First-principles data

HfZrBr3Cl3 (P31m), 1 + 1 superlattice; PBE+D3(BJ); density ρ 4.481 g/cc; nearest-neighbor distance averaged over all atoms 2.580 Å; a-axis lattice constant 6.587 Å; c-axis lattice parameter 6.074 Å; average distance between Zr and its 8 nearest neighbours 2.726 Å; average distance between Hf and its 8 nearest neighbours 2.705 Å
C2 N1 P1 Ta2 Zr2 (#123), 2/2 superlattice; GGA-PBEsol; density ρ 9.891 g/cc; nearest-neighbor distance averaged over all atoms 2.239 Å; a-axis lattice constant 3.306 Å; c-axis lattice parameter 18.84 Å; average distance between N and its 6 nearest neighbours 2.282 Å; average distance between P and its 6 nearest neighbours 2.422 Å
O2 Sn1 Zn1 (#129), 4/4 superlattice; PBE+D3(BJ); density ρ 5.988 g/cc; nearest-neighbor distance averaged over all atoms 2.107 Å; a-axis lattice constant 3.895 Å; c-axis lattice parameter 15.80 Å; average distance between Sn and its 4 nearest neighbours 2.254 Å; average distance between Zn and its 4 nearest neighbours 2.017 Å
As2 Hg1 (#98); r²SCAN; density ρ 7.426 g/cc; nearest-neighbor distance averaged over all atoms 2.545 Å; a-axis lattice constant 8.074 Å; c-axis lattice parameter 4.808 Å; average distance between Hg and its 4 nearest neighbours 2.756 Å
arsenic sulfoiodide (#62); PBE+D3(BJ); density ρ 4.907 g/cc; nearest-neighbor distance averaged over all atoms 2.508 Å; a-axis lattice constant 8.310 Å; length of lattice vector b 3.836 Å; c-axis lattice parameter 9.932 Å; average distance between As and its 3 nearest neighbours 2.459 Å
Mg1 O2 Zn1 (#156); GGA-PBEsol; density ρ 4.260 g/cc; nearest-neighbor distance averaged over all atoms 1.973 Å; a-axis lattice constant 3.267 Å; c-axis lattice parameter 5.131 Å; average distance between Mg and its 4 nearest neighbours 1.971 Å
Mg6O4SeS (P-3m1), 2 + 2 superlattice; GGA-PBEsol; density ρ 3.609 g/cc; nearest-neighbor distance averaged over all atoms 2.261 Å; a-axis lattice constant 3.245 Å; c-axis lattice parameter 32.38 Å; average distance between S and its 6 nearest neighbours 2.460 Å; average distance between Se and its 6 nearest neighbours 2.578 Å
Ge1 Ni2 Si1 (#4); GGA-PBE; density ρ 7.275 g/cc; nearest-neighbor distance averaged over all atoms 2.376 Å; a-axis lattice constant 4.652 Å; length of lattice vector b 4.554 Å; c-axis lattice parameter 4.702 Å; interaxial angle β in the conventional cell 91.97 deg
Sn4TeSeS6 (C2), 1 + 1 superlattice; r²SCAN; density ρ 3.897 g/cc; nearest-neighbor distance averaged over all atoms 2.453 Å; a-axis lattice constant 11.60 Å; length of lattice vector b 5.964 Å; c-axis lattice parameter 12.12 Å; interaxial angle β in the conventional cell 117.4 deg
Hf2Zr2CN3 (C2/m), 2 + 2 superlattice; r²SCAN; density ρ 10.24 g/cc; nearest-neighbor distance averaged over all atoms 2.271 Å; a-axis lattice constant 10.75 Å; length of lattice vector b 3.238 Å; c-axis lattice parameter 5.615 Å; interaxial angle β in the conventional cell 100.1 deg
Mg4 S2 Se1 Te1 (#160), 1/1 superlattice; GGA-PBEsol; density ρ 2.953 g/cc; nearest-neighbor distance averaged over all atoms 2.507 Å; a-axis lattice constant 4.173 Å; c-axis lattice parameter 41.16 Å; average distance between Te and its 4 nearest neighbours 2.717 Å; average distance between Se and its 4 nearest neighbours 2.565 Å
Ga1 N3 Sc2 (#71); GGA-PBE; density ρ 5.085 g/cc; nearest-neighbor distance averaged over all atoms 2.190 Å; a-axis lattice constant 3.139 Å; length of lattice vector b 4.508 Å; c-axis lattice parameter 9.309 Å; average distance between Ga and its 6 nearest neighbours 2.205 Å